Simulation summary

r2SCAN meta-GGA gives Li2TiO3 (Imm2, #44) a formation energy of -2.9 eV/atom. Experimentally, Li2TiO3 (C2/c) has a formation enthalpy of -1670.7 kJ/mol (298.15 K).

DFT (PBE) gives Ag2O (Immm, #71) a formation energy of 0.0 eV/atom. In the lab, Ag2O (Pn-3m) shows a formation enthalpy of -31.05 kJ/mol (298.15 K).

r2SCAN+U predicts that VO (R3m, #160) has a theoretical density of 5.50 g/cm³ and an energy relative to the most stable decomposition products of 56 meV atom⁻¹. When VO (Fm-3m) is measured, the density is 5.76 g/cm³ (288 to 298 K).

r2SCAN+U gives CaCoTc2O6 (Pmc21, #26) a volume per atom of 11 A^3/atom.

r2SCAN meta-GGA gives Fe5Al8 (I4/mmm, #139) a volume per atom of 14 A^3/atom.

HSE06 hybrid DFT gives CsPr2Ag3Te5 (Cmcm, #63) (remark: 4f levels left out) a calculated direct band gap of 1.73 eV.

r2SCAN+rVV10 predicts that MgAl2S4 (I-4, #82) has a formation energy of -1.4 eV/atom.

r2SCAN+rVV10 gives AlHSe (P212121, #19) a volume per atom of 16 A^3/atom.